reaction Rh(MeCp)(chd)* + O* → Rh(MeCp)* + cyclo[CH(O)CHCH2CH2CHCH]* on Rh(211) precovered with 7.9 O per nm², 1.78 nm² cell, chd: 1,3-cyclohexadiene
functional: harmonic transition-state theory on r2SCAN+rVV10//rev-vdW-DF2
remark: the same calculation in rev-vdW-DF2 missed its lab check on clean surfaces' barriers; the layer rearranges into a higher form than its reference, and a lower one may exist; an adsorbate's ring lies on the surface, and has nearly left its metal; the energy of spin polarization is rev-vdW-DF2's; the barrier may be too low, as DFT didn't follow the whole path; an earlier saddle may be higher; the slab's lower magnetic state isn't used; may be too fast, as any rise to the separated fragments isn't counted
log10 of the forward rate constant in site⁻¹ s⁻¹ at 200 °C and unit coverages: 0.6
log10 of the forward rate constant in site⁻¹ s⁻¹ at 300 °C and unit coverages: 2.7
log10 of the forward rate constant in site⁻¹ s⁻¹ at 400 °C and unit coverages: 4.2

dissociation of adsorbed BH₃ into adsorbed BH₂ and H on B-precovered Ru(0001) (23.6 B atoms per nm²), surface cell area 1.02 nm²
functional: harmonic transition-state theory on optB88-vdW//rev-vdW-DF2
remark: the same calculation in rev-vdW-DF2 missed its lab check on clean surfaces' barriers; the surface itself rearranges; the layer rearranges into a lower form than its reference; the layer has a lower arrangement that the search missed; the saddle has no imaginary mode on a rigid slab; counts from the reactant's rearranged layer; the top may be too high, as its layer is in a higher form than the reactant's; the search may have missed a lower arrangement of the layer
log₁₀ of the forward rate constant kf (s⁻¹) at 200 °C: 9.9
log₁₀ of the forward rate constant kf (s⁻¹) at 300 °C: 10.4
log₁₀ of the forward rate constant kf (s⁻¹) at 400 °C: 10.7

dissociation of adsorbed CH₃CH(CH₃)OH into adsorbed CH₃CH(CH₂)OH and H on Cl-precovered Mo(110) (8.0 Cl atoms per nm²), surface cell area 1.12 nm²
functional: harmonic transition-state theory on RPBE//rev-vdW-DF2
remark: the layer rearranges into a higher form than its reference, and a lower one may exist; the barrier may be too high, as the path starts above the reactants' lowest state; may be too fast, as any rise to the separated fragments isn't counted; the reactant is unbound in this method, so this means little
log₁₀ of the forward rate constant kf (s⁻¹) at 200 °C: -8.2
log₁₀ of the forward rate constant kf (s⁻¹) at 300 °C: -4.6
log₁₀ of the forward rate constant kf (s⁻¹) at 400 °C: -2.1

scission of surface-bound IrH(PF₃)₄ into surface-bound IrH(PF₃)₃ and PF₃ on Ir(111) predosed with O to 5.0 atoms/nm², surface cell area 1.61 nm²
functional: harmonic transition-state theory on r2SCAN+rVV10//rev-vdW-DF2
remark: the same calculation in rev-vdW-DF2 missed its lab check on clean surfaces' barriers; the saddle is mainly another motion than the bond's breaking; may be too fast, as any rise to the separated fragments isn't counted
log₁₀ of the forward rate constant kf (s⁻¹) at 200 °C: 5.9
log₁₀ of the forward rate constant kf (s⁻¹) at 300 °C: 6.9
log₁₀ of the forward rate constant kf (s⁻¹) at 400 °C: 7.5